amorphous InZnO_x (In/Zn = 1/1), In atom (bonded to 6 O at 2.11 to 2.31 Å), defect-free, quenched sample 3 | r2SCAN (remark: such values missed their lab check, which had only other elements; a learned potential made the glass; the sign means little, as η is near 1) | ¹¹⁵In quadrupolar coupling constant C_Q: 166 MHz | electric field gradient asymmetry parameter: 0.92
molecular O$_2$ at an interstitial site in a-Ga$_2$O$_3$, at a site beside a void where it rests at charge 0 as a triplet O2 molecule, with O bonded to no metal, and O bonded to no metal, Fermi level at the conduction band minimum, against O2 gas | HSE06 (relaxed in HSE06) (remark: a learned potential made the glass; not checked against measurements, and a related check on crystals missed; without dispersion; one site in one model) | charged-state formation energy (q = 0): 0.14 eV | charged-state formation energy (q = -1): -0.05 eV | charged-state formation energy (q = -2): -0.87 eV
amorphous Al2O3 on monolayer MoS2, O atom (bonded to 4 Al at 1.83 to 2.14 Å; 4.3 Å into the amorphous Al2O3 from the interface) in a stack | HSE06 on HSE06+D3(BJ) geometries (remark: one small model of the interface) | ground-state IAO charge of O: -0.88 e
gaseous TaF3(OH), name: trifluoro(hydroxo)tantalum | PBE0-D3(BJ)//ωB97X-D3(BJ) (remark: not checked against measurements) | ionization energy without geometry relaxation: 8.49 eV | first adiabatic ionization energy: 6.96 eV | vertical electron affinity (VEA): 0.71 eV | adiabatic electron affinity (EA_a): 1.34 eV | vertical photodetachment energy of the anion: 2.07 eV
amorphous HfO2 on amorphous SiO2, Si atom (bonded to 4 O at 1.58 to 1.77 Å; 2.4 Å from the defect's centre; 5.3 Å into the amorphous SiO2 from the interface) at interstitial H (charge +1; 5.7 Å into the amorphous SiO2 from the interface) in a stack | r²SCAN ΔSCF on HSE06 geometries (remark: atoms' shifts narrowly missed their lab check; one small model of the interface; the frozen core made Si's shifts 12% too large in test molecules) | Si 2p CLS vs. the same atom with the defect absent: 1.64 eV
gas-phase dissociative ionization e⁻ + GeMeCl → GeMe⁺ + Cl + 2 e⁻ | PBE0-D3(BJ)//ωB97X-D3(BJ) (remark: not checked against measurements) | thermochemical threshold E$_{th}$(0 K): 11.17 eV
In-Ga-Zn oxide (amorphous, 3:1:2 metal atomic ratio), In atom (bonded to 5 O; to 6 O without the defect; 2.41 Å from the defect) at interstitial H (charge -1; as a hydroxyl; nearest metals In at 2.3 Å, In at 2.4 Å, In at 2.4 Å, In at 2.8 Å and In at 2.9 Å) | r2SCAN (remark: such values missed their lab check, which had only other elements; a learned potential made the glass; it may ionize in a larger cell; metals trap two of the electrons, and in HSE06 such forms are almost never as stable as charge +1) | ¹¹⁵In quadrupolar coupling constant C_Q: 215 MHz | electric field gradient asymmetry parameter: 0.85
near-interface V_O at Si(001)/SiO$_2$, interface model 2, 1.4 Å into the Si from interface 1, total charge 0, reaction: Si-Si + H2 → Si-H + H-Si | r2SCAN (remark: one path at one site in one model; may include a change elsewhere in the stack; the reactants have a lower arrangement; only H's modes are counted; not checked against measurements) | ZPE(TS) − ZPE(initial state), H isotope: -0.035 eV | zero-point energy contribution to the forward reaction barrier for deuterium: -0.025 eV | change in reverse barrier height due to zero-point energy, H case: -0.098 eV | zero-point shift of the backward barrier, ²H: -0.069 eV | ZPE correction to the reaction energy (H): 0.063 eV | zero-point vibrational energy (ZPVE) correction to the energy of reaction, deuterium case: 0.045 eV
amorphous SiO$_2$ film surface with an areal OH density of 4.1/nm², reaction O-H* + Hf(NEtMe)4 → O-Hf(NEtMe)3* + HNEtMe (Hf(NEtMe)4 = tetrakis(ethylmethylamido)hafnium) at a full inhibitor layer of (dimethylamino)trimethylsilane (bound by SiMe3(NMe2) + H* → SiC3H9* + C2H7N; 2.8 per nm²), less one molecule per cell,, 1.45 nm² cell, gas at 10 Pa | transition-state theory on HSE06-D3(BJ)//r²SCAN+rVV10 (remark: not checked against measurements; from a constrained structure, not a true saddle; one patch of a glass that a learned potential made; the slab has a lower form; with estimated vibrations) | activation energy for reaction out of the adsorbed state from the Arrhenius equation at 250 °C: 0.47 eV | log10 of the rate constant from the adsorbed state in s⁻¹ at 250 °C: 4.2 | log10(k_−1/s⁻¹) for the reverse step at 250 °C: -1.0 | lg of the reactive collision probability at the surface at 250 °C: -8.5
gas-phase ligand-exchange reaction MoF$_5$ + BH$_3$ → MoHF$_4$ + BH$_2$F | CCSD(T)//ωB97X-D3(BJ) (remark: not checked against measurements) | Δ$_r$H(298 K): -64.9 kJ/mol
subsurface interstitial Cl under the Al-terminated RuAl(100) surface, 1.4 Cl atoms/nm², most stable site 2.15 to 4.3 Å deep | rev-vdW-DF2 | height of Cl relative to the top atomic plane of the clean surface: -4.19 Å | distance between Cl and the closest Al atom: 2.12 Å | distance between Cl and the closest Ru atom: 2.23 Å | QTAIM charge of Cl: -1.01 e
Ta in place of Hf at the 180° domain wall on (010) in polar orthorhombic (Pca21) HfO2, with the tetragonal pattern reversed and the polar layers in register, which is locally Pbca, charge +1, defect at (0, 0, 0) of the non-polar parent's cell, one defect per 53 Å² of wall, wall moving with oxygen crossing the cation plane | r²SCAN on r²SCAN+rVV10 geometries (remark: not checked against measurements; uncorrected for its images' field, which can attract the wall) | energy barrier for the domain wall to step through the defect in the easier direction: 0.939 eV | harder-direction activation barrier for a domain-wall step across the defect: 0.940 eV | overall migration barrier of the domain wall past the defect in the easier direction: 0.995 eV | highest overall energy barrier for domain-wall motion past the defect in the harder direction: 0.995 eV
ferroelectric orthorhombic HfO$_2$, point defect Al$_\text{Hf}$, with the pure elements as reservoirs | HSE06 (remark: a hybrid suits this metal reservoir poorly; not checked against measurements) | formation energy with the Fermi level at midgap: 3.36 eV | equilibrium charge state for a mid-gap Fermi level: -1 e | formation energy in the +1 charge state with the Fermi level at the valence band maximum: 3.83 eV | formation energy in the -1 charge state with the Fermi level at the valence band maximum: 6.40 eV
zinc-blende AlP (F-43m), point defect Sn$_\text{Al}$, charge +1, no free-carrier scattering, 1e20 defects/cm³, 300 K, relaxation-time approximation | r²SCAN + T-matrix and Boltzmann transport (remark: this method missed its lab check on dopants that give free carriers; the defect's scattering is probably a little low) | frequency at which the cumulative κ$_L$ reaches 50% of its total: 3.9 THz | Λ$_{ph}$ at 50% cumulative κ$_{ph}$: 74 nm
diamond cubic Si (Fd-3m), Zn on Si's site next to Zn on Si's site, charge +1, spin 1/2, about C2h symmetry, nucleus: Si with 4 Si at 2.35 to 2.36 Å, 3.82 Å from the atom with the most spin, mean of 2 alike | HSE06 (remark: probably depends on the cell's size; sensitive to the k-mesh; the isotropic part lacks core polarization) | isotropic HFCC of ²⁹Si: -3.45 MHz | b(²⁹Si) (A∥ = a + 2b): -2.41 MHz
gaseous SbOCl2⁻, singlet, anion of: dichlorooxoantimony | ωB97X-D3(BJ) | antimony–oxygen distance: 1.811 Å | distance between the central Sb atom and a coordinating Cl atom: 2.460 Å | Cl–Sb–Cl interatomic angle: 94 deg | chlorine–antimony–oxygen angle: 103 deg